Rb5Cl4I (space group I4/mmm) by TASK -> CBM effective mass 0.59 mₑ